Simulation summary

Au$_2$InAl$_2$Sn (No. 115)
functional: the RPA on formation and cohesion (on r2SCAN's orbitals)
remark: from fcc In and white Sn
formation energy E$_f$ at the RPA level: -0.30 eV per atom

LuVO3 (Pnma)
functional: DFT-r2SCAN
atomic volume: 10.9 Å³ per atom

TlZn$_8$Co$_{15}$S$_{32}$ (No. 12), without spin polarization
functional: DFT-r2SCAN
formation energy: -0.61 eV per atom

tetragonal BeHgTe2(110) slab (No. 122)
functional: r2SCAN+rVV10
surface energy σ: 0.39 J m⁻²

PbZnO$_2$ (No. 58)
functional: DFT-r2SCAN
atomic volume: 18.0 Å³ per atom

Mg$_2$BeAsBrCl$_2$ (No. 164)
functional: G0W0 with spin-orbit coupling
calculated energy gap: 2.79 eV

Li$_2$MgO$_2$ (No. 164), atoms: as cut
functional: G₀W₀@r2SCAN
calculated E$_g$ (G0W0): 8.43 eV

LiHf$_2$N$_3$ (No. 164)
functional: DFT-PBEsol
magnetization M: 0.00 Bohr magnetons per atom